Compound  Space group  Case  Method  Remark  Result
α-quartz SiO2  P3221  C on Si's site next to C on Si's site, charge +1, spin 1/2, about C1 symmetry  PBEsol on HSE06 geometries  -  net unpaired spin on all carbon atoms combined 0.00 electrons; net unpaired spin on all oxygen atoms combined 1.00 electrons; net unpaired spin on all silicon atoms combined 0.00 electrons
GaInO4Zn  P2/m  oxygen divacancy, ordered cations, at the O sites with nearest neighbours 1 Ga + 3 In (d_avg = 2.15 Å) and 1 Ga + 3 In (d_avg = 2.15 Å), spin moment 1 μB in the +3 charge state and 0 μB in the +2 charge state  DD-r2SCAN  one charge is never the lowest (negative U); such barriers missed their lab check, and real ones can be far lower  Marcus electron-capture barrier, q = +3 0.23 eV; classical hole capture barrier at charge +2 from the configuration coordinate diagram 0.23 eV; Marcus barrier height for hole trapping at the defect with charge +2 0.24 eV
wurtzite GaN  P63mc  interstitial N, charge +1, Cs symmetry, atom: the defect's N, with 1 N and 2 Ga as neighbours  r2SCAN  -  Einstein frequency along the stiffest axis (all other atoms fixed) 1092 1/cm; ν̃_E (intermediate-stiffness axis, all other atoms fixed) 604 1/cm; lowest principal Einstein frequency of the atom with the rest of the lattice held fixed 272 1/cm
Si(100)-(2×1) passivated with one Br per dimer atom (two per dimer)  -  etch step (*Si)2(*SiBr)SiBr + Br2(g) → (*Si)2SiBr2 + *SiBr2 (Br2 breaking the Si-Si dimer bond), A = 1.18 nm² per surface cell  r2SCAN+rVV10  a ligand bridges two atoms, which the equation doesn't show  length of the new Si-Br bond in the product (shorter of two) 2.31 Å; length of the new Si-Br bond in the product (longer of two) 2.32 Å
Pt5ZnAs  P4/mmm  r2SCAN structure  r2SCAN + Boltzmann transport with a constant relaxation time  this method missed its lab check on Hall coefficients for a constant mean free path  ordinary low-field Hall coefficient R_H for B ∥ a at 295 K (negative for electrons) 3.87 ×10⁻¹⁰ m³/C; low-field ordinary Hall coeff. (295 K, B ∥ c, n-type negative) 2.82 ×10⁻¹⁰ m³/C; direction-averaged initial slope dρ_H/dB of the ordinary Hall resistivity at 295 K (negative if electron-like) 3.52 ×10⁻¹⁰ m³/C
tetragonal (P42/nmc) HfO2 co-doped with Y on 3.12% and Gd on 3.12% of the cation sites, with compensating vacancies on 1.56% of the O sites  -  fully relaxed Hf30YGdO63 supercell, one special quasi-random structure  r2SCAN+rVV10  not checked against measurements  shortest axis of the pseudocubic unit cell 5.068 Å; intermediate pseudo-cubic cell parameter 5.076 Å; longest cell edge in the pseudocubic setting 5.156 Å
the gas-phase reaction SiH2I2 + NH3 → SiHI2(NH2) + H2  -  -  transition-state theory on r2SCAN-D4//PBE0-D3(BJ)  not checked against measurements; the barrier from the reactants' complex may be much higher  log10 of the pseudo-first-order rate constant in s⁻¹ at 100 Pa of co-reactant and 200 °C -11.5; log10 of the pseudo-first-order rate constant in s⁻¹ at 100 Pa of co-reactant and 300 °C -9.0; log10 of the pseudo-first-order rate constant in s⁻¹ at 100 Pa of co-reactant and 400 °C -7.2
unsupported 8-cation-layer ZrO2 (-111) slab cleaved from the monoclinic P21/c phase  -  no adsorbates  r2SCAN+rVV10  the same calculation in HSE06 missed its lab check; the k-mesh can miss a band edge  mean bulk-based ionization potential (IP) of the top and bottom surfaces 7.17 eV
•Si≡C_3 centre near the polar-face 4H-SiC/SiO2 interface  -  0.8 Å into the 4H-SiC from interface 1, the Si face, (0001), of 4H-SiC against SiO2, total charge +1, reaction: Si-H + H in a bond of the channel → bare Si + H2  r2SCAN + transition-state theory with a kT/h prefactor  one path at one site in one model; the H2 is bound to the site; the same calculation in HSE06 missed its lab check  log10(k_f/s⁻¹) with zero-point energy correction at 125 °C 8.0; log10(k_f/s⁻¹) with zero-point energy correction at 400 °C 10.2; log10(k_rev/s⁻¹) with zero-point energy correction at 125 °C 2.1; log10(k_rev/s⁻¹) with zero-point energy correction at 400 °C 6.8
a-SiN:H ([H] = 20 at.%, cell composition Si44N62H26)  -  one CH4 molecule  transition-state theory on rev-vdW-DF2 on r2SCAN+rVV10 geometries  not checked against measurements; the glass is a bond-switching model; uncertain by an order of magnitude or more; a real film may be far more permeable  log₁₀[P/(mol m⁻¹ s⁻¹ Pa⁻¹)] for the dilute gas at 25 °C, 5-cell median -81.1; log₁₀[P/(mol m⁻¹ s⁻¹ Pa⁻¹)] for the dilute gas at 200 °C, 5-cell median -57.0; log₁₀[P/(mol m⁻¹ s⁻¹ Pa⁻¹)] for the dilute gas at 400 °C, 5-cell median -44.8
otherwise clean Si(001)-(2×1) with one Ge substituent in the nearest equivalent top site unbonded to the site  -  reaction SiH2Cl* → SiH2* + Cl* (decomposition of an adsorbed fragment; the group's Cl moves to a surface Si atom that is three or more bonds from its site, and its Si atom bonds to a surface Si atom that is two bonds from its site) at the two atoms of one dimer (Si-SiH2Cl and Si-Cl), lateral cell area of 2.36 nm²  r2SCAN+rVV10  the path was followed in a higher electronic state  Cl–Si distance for the bond formed in the reaction, in the product 2.08 Å; Si–Si distance for the bond formed in the reaction, in the product 2.40 Å
copper interstitial in amorphous Hf2Si2O5N2  -  electron chemical potential at midgap  r2SCAN+rVV10 on r2SCAN geometries  not checked against measurements; a learned potential made the glass  minimum-energy charge state q 1 e
interstitial-type H defect near the boundary of non-crystalline ZrO2 on non-crystalline Al2O3  -  amorphous Al2O3 layer, 1.7 Å away from interface 1, bonded to 1 oxygen when the charge is +1 and to 1 aluminum when it is -1  HSE06  one site in one model; this method missed its lab check  E(+1/-1) − E_V, with E_V of amorphous ZrO2 3.81 eV; E_c − E(+1/-1), amorphous ZrO2 1.25 eV; E(+1/-1) − E_V, with E_V of amorphous Al2O3 3.81 eV; E_c − E(+1/-1), amorphous Al2O3 1.63 eV
the reaction Mo((CH3)3CN)2(N(CH3)2)2* → Mo((CH3)3CN)(N(CH3)2)2* + (CH3)3CN* on Mo(110) precovered with 3.4 C2H5 per nm²  -  1.75 nm² cell  optB88-vdW//rev-vdW-DF2  the same calculation in rev-vdW-DF2 missed its lab check on clean surfaces' barriers  apparent activation energy relative to the gas-phase reactant -1.91 eV; change in transition-state energy from the clean surface, with both energies relative to the gas 2.33 eV
bare Ru(0001)  -  reaction CoCp(CO)2 → Co(C5H5)(CO)* + CO* (CoCp(CO)2 = dicarbonyl(cyclopentadienyl)cobalt) at a full inhibitor layer of butanethiol (bound by BuSH → C4H9S* + ½ H2; 5.7 per nm²), less one molecule per cell,, 1.57 nm² cell, gas at 10 Pa  transition-state theory on r2SCAN+rVV10  not checked against measurements; from a constrained structure, not a true saddle; the inhibitors move aside, over an unknown barrier; the top may be a constrained point on the way into the layer; with estimated vibrations  log10(r_net / s⁻¹) per site at 150 °C, competing reactions neglected -11.1; log10(r_net / s⁻¹) per site at 250 °C, competing reactions neglected -9.2; log10(r_net / s⁻¹) per site at 350 °C, competing reactions neglected -7.9
amorphous Si3N4 with 4.3 NH2 and 4.3 NH per nm²  -  reaction [C5H7O2]* + Hf(OtBu)4 → OtBu* + [C5H7O2]Hf(OtBu)3 (Hf(OtBu)4 = tetrakis(tert-butoxo)hafnium) at a full inhibitor layer of acetylacetone (enol) (bound by Hacac + NH2* → C5H7O2* + NH3; 3.4 per nm²), less one molecule per cell,, 1.16 nm² cell, gas at 10 Pa  transition-state theory on rev-vdW-DF2//r2SCAN+rVV10  not checked against measurements; crowded by its periodic images; from a constrained structure, not a true saddle; its edge-sharing tetrahedra may be unusually reactive; one patch of a glass that a learned potential made; the slab has a lower form; with estimated vibrations  lg(k/s⁻¹) for the reaction starting from the adsorbed state, 250 °C -35.3
CsCl-type RuAl(110) with 8.0 F atoms per nm², deposited at random and annealed  -  mean of 2 samples, 101 Å² surface cell  r2SCAN + Boltzmann transport  this method missed its lab check on pure metals  non-specularity 1 − p of electron scattering (0 if specular) 0.747; direction-averaged (ρ − ρ_bulk)·d per surface of a thick film 8.15 μΩ cm nm; (ρ − ρ_bulk)·d per surface of a thick film, current parallel to [001] 3.99 μΩ cm nm; (ρ − ρ_bulk)·d per surface of a thick film, current parallel to [1-10] 12.30 μΩ cm nm
transition state of the gas-phase oxygen transfer Ni(CO)3 + N2O → NiO(CO)3 + N2  -  via the spin-triplet route  ωB97X-D3(BJ)  -  net spin population (α − β) on the first reactant moiety 1.16
Ga substituting for Mo in free-standing monolayer 2H-MoS2  -  -  HSE06  such values missed their lab check  charge-state transition level (+/0) referenced to the VBM 0.11 eV; charge-state transition level (+/0) under the CBM 2.12 eV; (+1/0) charge transition level relative to the vacuum level -6.27 eV; charge-state transition level (0/-) referenced to the VBM 1.33 eV; charge-state transition level (0/-) under the CBM 0.89 eV; (0/-1) charge transition level relative to the vacuum level -5.04 eV
gaseous YCl2(NCO)⁻  -  doublet, anion of: dichloro(isocyanato)yttrium  ωB97X-D3(BJ)  -  distance from central Y to ligand Cl 2.508 Å; d(Y–N) 2.214 Å; Cl–Y–Cl angle 115 degrees; smallest Cl–Y–N bond angle 113 degrees; largest angle subtended at Y by Cl and N 114 degrees
freestanding (001)-oriented brookite (Pbca) TiO2 film 3 cation layers thick  -  Miller indices referred to a 9.2 × 5.4 × 5.1 Å cell, clean surface  one-shot HSE06 on r2SCAN+rVV10 orbitals and geometries  not checked against measurements; it may have no barrier to the lower form; only metastable  specific surface energy (mean of both faces) 1.18 J/m2
alpha-Al2O3  R-3c  Al monovacancy, charge 0, spin 3/2, about C3 symmetry, nucleus: Al with 6 O at 1.84 to 1.99 Å, 1.87 Å from the atom with the most spin, mean of 3 alike  DD-PBE0 on HSE06 geometries  the ground state is unsure  ²⁷Al C_Q -2.26 MHz; local spin population from Voronoi analysis -0.005 electrons
HfCp(NMe2)3 adsorbed on bare RuO2(110)  -  coverage 0.85 per nm², intact  r2SCAN+rVV10  the slab's magnetism is unchecked; the slab's magnetism is probably much exaggerated; at best metastable, as a reacted form is lower in r2SCAN+rVV10  net QTAIM charge of the adsorbate 1.14 e; change in work function on adsorption (ΔΦ) -1.68 eV; modulus of the adsorbate's Hirshfeld-projected spin magnetic moment 0.94 Bohr magnetons
AlCl2F adsorbed on CoAl(110) exposing both Al and Co atoms  -  -  r2SCAN+rVV10//rev-vdW-DF2  the same calculation in rev-vdW-DF2 missed its lab check; some starts fell apart, so it may be short-lived; the slab's lower magnetic state isn't used  E_ads (negative if bound) -2.28 eV; formation energy (reference phases: Al(s), HCl(g), HF(g), H2(g)) -5.64 eV
non-crystalline SiO2 on the (010) plane of beta-phase Ga2O3  -  Si atom (bonded to 4 O at 1.57 to 1.68 Å; 0.6 Å into the amorphous SiO2 from the interface) in a stack  HSE06  one small model of the interface  ground-state IAO charge of Si 1.79 e
H on O's site in a stack of amorphous HfO2 between TiN(001) electrodes with 5.2 more O per nm²  -  site in the amorphous HfO2 film with 4 Hf bonds, 9.5 Å from the electrode's outermost plane at interface 1, 8.6×10¹³ cm⁻²  LAK  one site in one model; includes a wider rearrangement of the stack; not checked against measurements  defect formation energy at the electrode Fermi level, referenced to H2 and O2 molecules 4.24 eV
one additional Cu atom in an amorphous SiOₓ network with x = 1.5  -  charge state 0, averaged over the lowest-energy site in each cell  HSE06 on r2SCAN geometries  not checked against measurements; the glass is a bond-switching model; the glass settled further in some cells  insertion energy relative to an isolated Cu atom -0.65 eV
gaseous Cr(acac)2  -  name: bis(acetylacetonato)chromium  ωB97X-D3(BJ)  -  ZPE correction 6.193 eV
gaseous hydrogen cyanide (HCN)  -  C atom (bonded to H and N), isolated molecule  PBEsol ΔSCF on r2SCAN+rVV10 geometries  -  C 1s photoelectron peak position on a vacuum-referenced binding-energy scale calibrated with one experimental line 293.56 eV; XPS chemical shift of C 1s vs. C bonded to 4 H in CH4(g) 2.72 eV
Hf0.5Zr0.5O2:Bi (Pca2₁, 18.8% cation-site substitution, 4.69% of O sites vacant for charge balance)  -  cell and ions relaxed to zero stress, single Hf13Zr13Bi6O61 SQS cell, single-domain state, 1 along the long axis, 3 along P measured from the fluorite phase  HSE06  not checked against measurements; uncertain, as one strain is very soft  piezoelectric modulus d33 1.4 pm/V; piezoelectric modulus d31 -1.1 pm/V; piezoelectric modulus d32 -5.5 pm/V; piezoelectric modulus d15 -1.1 pm/V; piezoelectric modulus d24 7.8 pm/V
the reaction H2O* + Cl* → HCl* + OH* on Al-terminated γ-TiAl(110)  -  -  RPBE//rev-vdW-DF2  not checked against measurements  energy change of the surface reaction, each species adsorbed on its own 0.41 eV
monoclinic Ga2O3  -  substitutional N on the O site, 3-fold Ga-coordinated O site, mean distance 1.87 Å, total magnetic moment 1 μB for q = +2 and 0 μB for q = +1, metastable configuration for q = +2  HISS  such values missed their lab check  free-to-bound emission linewidth at 0 K (electron capture in charge state +2) 0.61 eV